Relaxed structures from a DFT study of these cases:
- HfCl4 adsorbed on a full inhibitor layer of phenylphosphonic acid (bound by PhPO3H2 + OH* → PC6H6O3* + H2O; 3.4 per nm²) on amorphous SiO2 with 4.1 OH per nm²
- the reaction O-H* + HfCl4 → O-HfCl3* + HCl at a full inhibitor layer of phenylphosphonic acid (bound by PhPO3H2 + OH* → PC6H6O3* + H2O; 3.4 per nm²) on amorphous SiO2 with 4.1 OH per nm²
- the reaction [C6H5O3P]H* + HfCl4 → [C6H5O3P]HfCl3* + HCl at a full inhibitor layer of phenylphosphonic acid (bound by PhPO3H2 + OH* → PC6H6O3* + H2O; 3.4 per nm²) on amorphous SiO2 with 4.1 OH per nm²
- HfCl4 adsorbed on a full inhibitor layer of phenylphosphonic acid (bound by PhPO3H2 + OH* → PC6H6O3* + H2O; 3.4 per nm²), less one molecule per cell, on amorphous SiO2 with 4.1 OH per nm²
- the reaction [C6H5O3P]H* + HfCl4 → [C6H5O3P]HfCl3* + HCl at a full inhibitor layer of phenylphosphonic acid (bound by PhPO3H2 + OH* → PC6H6O3* + H2O; 3.4 per nm²), less one molecule per cell, on amorphous SiO2 with 4.1 OH per nm²
- the reaction O-H* + HfCl4 → O-HfCl3* + HCl at a full inhibitor layer of phenylphosphonic acid (bound by PhPO3H2 + OH* → PC6H6O3* + H2O; 3.4 per nm²), less one molecule per cell, on amorphous SiO2 with 4.1 OH per nm²

They can include metastable forms and reference structures, such as a clean host or a free molecule. Learned potentials proposed many of the starting structures, and made any amorphous part.

A slab (C24Cl3H31HfO68P4Si29), relaxed in r2SCAN+rVV10 with the first 34 atoms held:
160
Lattice="12.0481 0 0 -0.1842 12.0409 0 0 0 30" pbc="T T F"
H 6.495 8.504 6
H 1.397 2.37 6.221
H 5.891 4.253 6.189
H 11.44 11.547 6.236
O 0.269 11.591 6.618
O 0.771 2.226 6.933
O 8.161 3.645 7.092
H 10.633 4.226 7.212
Si 6.606 3.958 7.436
Si 6.571 8.685 7.449
Si 0.771 0.764 7.654
O 7.192 10.182 7.744
H 2.94 4.14 7.884
Si 9.444 3.98 8.027
O 5.941 2.668 8.148
O 7.549 7.546 8.092
O 5.076 8.57 8.086
O 2.237 0.405 8.21
O 6.488 5.182 8.481
O 9.145 0.083 8.704
O 11.695 0.874 8.784
O 9.067 5.368 8.81
O 3.884 10.753 8.875
O 9.703 2.679 8.951
Si 7.654 6.183 8.968
Si 7.948 10.878 9.001
Si 3.326 0.06 9.346
Si 10.2 1.178 9.301
Si 4.285 9.267 9.312
O 8.806 9.659 9.647
O 2.968 8.441 9.835
O 6.863 11.426 10.101
O 5.329 9.28 10.562
O 2.308 11.819 10.685
Si 2.997 4.301 9.339
O 2.974 5.894 9.507
O 4.47 1.166 9.662
Si 5.361 2.519 9.667
O 4.371 3.748 9.985
O 1.786 3.61 10.172
O 7.309 6.473 10.509
Si 2.842 7.038 10.609
O 6.526 2.635 10.806
O 10.328 1.085 10.905
Si 9.221 9.482 11.202
O 1.412 6.824 11.364
O 10.715 10.014 11.409
O 11.729 3.245 11.595
O 4.14 7.046 11.599
Si 1.295 3.315 11.691
O 9.054 7.965 11.722
Si 7.112 11.466 11.718
O 9.043 3.149 11.798
Si 7.706 7.088 11.936
Si 5.007 8.403 11.922
Si 10.45 2.327 11.954
Si 7.593 2.44 12.015
Si 2.013 0.315 12.126
O 7.909 0.86 12.088
O 8.215 10.368 12.087
O 2.007 1.947 12.223
O 0.306 11.895 12.305
O 6.46 7.979 12.494
O 1.665 4.581 12.679
Si 11.457 10.628 12.7
Si 1.139 6.115 12.808
O 5.89 11.231 12.752
O 4.017 9.238 12.889
O 8.038 5.901 12.967
O 0.406 9.418 13.132
O 2.734 11.615 13.247
O 10.74 1.758 13.43
O 11.679 6.14 13.442
O 7.09 2.813 13.517
O 1.916 7.152 13.824
O 10.377 11.185 13.788
Si 3.385 10.299 13.942
H 4.123 6.506 14.246
O 5.044 6.197 14.267
Si 1.14 8.545 14.276
Si 5.966 11.283 14.409
Si 10.273 0.607 14.462
Si 8.515 5.638 14.479
O 9.219 4.21 14.649
Si 7.38 1.881 14.834
O 6.201 0.788 14.861
O 8.772 1.042 14.867
Si 11.199 6.683 14.922
O 9.584 6.803 14.934
O 2.302 9.491 14.855
O 4.53 10.767 14.949
O 7.145 10.421 15.034
O -0.08 8.084 15.239
O 7.151 5.727 15.407
H 9.589 4.093 15.568
P 5.847 6.551 15.578
O 6.142 8.029 15.658
O 11.22 0.587 15.78
H 4.405 4.123 15.914
O 11.76 5.716 16.109
O 7.157 2.793 16.174
H 1.053 10.802 16.2
Hf 7.406 9.355 16.691
C 4.215 4.748 16.78
O 0.816 2.101 16.862
C 4.858 5.984 16.917
Cl 9.629 10.108 16.885
H 5.005 0.97 16.991
P 11.801 1.08 17.149
O 10.018 4.267 17.099
C 1.084 10.802 17.279
H 0.598 3.251 17.446
P 11.273 5.023 17.449
H 2.469 9.168 17.404
H 2.819 3.383 17.636
H 11.558 7.992 17.648
P 7.397 2.491 17.721
C 3.321 4.331 17.749
O 8.3 1.306 17.853
H 9.645 1.423 17.937
H 8.785 4.111 17.927
C 4.871 1.392 17.98
O 0.386 4.186 17.964
C 4.603 6.792 18.028
Cl 7.919 7.395 18.004
C 1.883 9.891 17.958
C 0.344 11.748 17.98
O 10.697 1.594 18.069
H 5.09 7.752 18.134
Cl 6.028 10.453 18.202
H 2.968 0.466 18.271
O 7.902 3.818 18.339
C 5.843 2.225 18.531
C 11.188 7.582 18.579
C 3.724 1.104 18.704
C 10.983 6.216 18.725
C 3.076 5.131 18.86
C 3.718 6.353 19
C 1.95 9.932 19.345
C 0.393 11.77 19.377
H 10.993 9.503 19.492
H 2.364 4.799 19.604
C 10.874 8.438 19.626
C 5.66 2.772 19.804
H -0.007 0.46 19.922
C 10.483 5.703 19.929
H 3.525 6.972 19.868
H 2.587 9.236 19.876
C 3.543 1.645 19.97
H 10.319 4.637 20.039
C 1.201 10.864 20.053
H 6.412 3.431 20.218
H 2.64 1.421 20.525
C 4.509 2.481 20.519
C 10.379 7.933 20.819
C 10.187 6.563 20.973
H 1.246 10.887 21.135
H 4.363 2.913 21.501
H 10.127 8.608 21.627
H 9.794 6.167 21.902

A slab (C24Cl3H31HfO68P4Si29), relaxed in r2SCAN+rVV10 with the first 34 atoms held:
160
Lattice="12.0481 0 0 -0.1842 12.0409 0 0 0 30" pbc="T T F"
H 6.495 8.504 6
H 1.397 2.37 6.221
H 5.891 4.253 6.189
H 11.44 11.547 6.235
O 0.269 11.591 6.618
O 0.771 2.226 6.933
O 8.161 3.645 7.092
H 10.633 4.226 7.212
Si 6.606 3.958 7.436
Si 6.571 8.685 7.449
Si 0.771 0.764 7.654
O 7.192 10.182 7.744
H 2.94 4.14 7.884
Si 9.444 3.98 8.027
O 5.941 2.668 8.148
O 7.549 7.546 8.092
O 5.076 8.57 8.086
O 2.237 0.405 8.21
O 6.488 5.182 8.481
O 9.145 0.083 8.704
O 11.695 0.874 8.784
O 9.067 5.368 8.81
O 3.884 10.753 8.875
O 9.703 2.679 8.951
Si 7.654 6.183 8.968
Si 7.948 10.878 9.001
Si 3.326 0.06 9.346
Si 10.2 1.178 9.301
Si 4.285 9.267 9.312
O 8.806 9.659 9.647
O 2.968 8.441 9.835
O 6.863 11.426 10.101
O 5.329 9.28 10.562
O 2.308 11.819 10.685
Si 3.003 4.293 9.329
O 2.994 5.887 9.475
O 4.469 1.163 9.658
Si 5.358 2.514 9.665
O 4.373 3.743 9.992
O 1.786 3.576 10.127
O 7.336 6.442 10.528
Si 2.847 7.025 10.581
O 6.514 2.606 10.812
O 10.342 1.111 10.904
Si 9.195 9.483 11.217
O 1.402 6.813 11.29
O 11.709 3.295 11.544
O 10.661 10.056 11.497
Si 1.279 3.318 11.647
O 4.139 7.023 11.577
O 9.033 7.969 11.733
Si 7.104 11.49 11.704
O 9.009 3.18 11.783
Si 10.432 2.384 11.915
Si 4.975 8.392 11.914
Si 7.586 2.423 12.016
Si 7.69 7.084 11.963
Si 2.003 0.29 12.136
O 7.97 0.855 12.06
O 8.156 10.346 12.107
O 1.935 1.924 12.196
O 0.324 11.812 12.398
O 6.427 7.971 12.482
O 1.696 4.583 12.597
O 5.859 11.338 12.72
Si 1.186 6.124 12.75
O 3.967 9.268 12.818
Si 11.393 10.617 12.823
H 4.262 3.204 13.034
O 8.007 5.973 13.075
O 2.773 11.644 13.256
O 10.718 1.841 13.403
O 11.733 6.092 13.384
O 0.175 9.345 13.366
O 7.032 2.74 13.506
H 5.588 5.199 13.59
O 1.932 7.198 13.726
Si 3.364 10.278 13.93
O 10.311 11.271 13.882
C 4.168 3.656 14.015
C 4.907 4.785 14.324
Si 1.133 8.486 14.362
Si 5.945 11.284 14.367
Si 10.243 0.744 14.467
Si 8.515 5.73 14.593
H 7.999 10.322 14.553
H 2.778 2.187 14.723
O 9.031 4.206 14.676
O 2.259 9.523 14.839
O 8.726 1.087 14.884
Si 7.313 1.901 14.879
Si 11.346 6.484 14.927
O 7.1 10.27 14.893
O 4.571 10.672 14.908
O 6.206 0.73 14.959
C 3.327 3.089 14.967
O 9.76 6.719 14.987
O 5.623 7.851 15.214
H 6.226 8.614 15.304
O 0.096 7.817 15.417
H 9.441 4.029 15.562
C 4.805 5.357 15.594
O 7.363 6.101 15.662
O 11.196 0.918 15.779
O 11.871 5.266 15.899
O 7.05 2.822 16.198
C 3.19 3.679 16.216
P 5.936 6.615 16.153
H 1.784 1.185 16.468
C 3.918 4.821 16.524
H 4.022 0.219 16.778
C 1.895 0.203 16.912
H 2.532 3.254 16.961
O 9.978 4.152 17.069
C 2.968 11.702 17.096
P 11.246 0.293 17.23
P 11.359 4.69 17.282
C 0.581 11.53 17.321
H 3.84 5.279 17.5
O 9.884 11.43 17.535
O 5.907 6.86 17.595
O 0.333 3.593 17.665
C 3.107 10.446 17.683
P 7.25 2.69 17.775
H 4.094 10.016 17.817
H 8.74 4.213 17.872
C 0.713 10.27 17.904
O 8.134 1.48 17.972
H 11.912 2.74 17.977
H 9.429 6.72 17.975
C 1.983 9.733 18.079
O 11.123 1.448 18.235
O 7.811 4.043 18.239
H 11.882 9.727 18.227
C 11.395 5.973 18.497
H 2.091 8.753 18.528
H 5.651 0.42 18.586
C 10.294 6.831 18.621
C 5.729 2.571 18.666
C 5.176 1.322 18.953
H 5.619 4.699 19.01
C 5.165 3.734 19.204
Hf 9.391 0.45 19.344
H 1.283 5.423 19.259
C 0.445 6.105 19.35
C 10.301 7.817 19.597
H 9.453 8.484 19.699
C 4.043 1.238 19.751
Cl 7.491 10.942 19.8
H 3.616 0.27 19.978
C 4.032 3.636 19.995
C 3.466 2.393 20.264
C 0.438 7.09 20.326
H 3.602 4.534 20.424
C 11.393 7.94 20.451
Cl 10.868 11.403 20.666
Cl 9.14 2.285 20.799
H 2.586 2.32 20.891
H 1.281 7.189 21
H 11.386 8.708 21.213
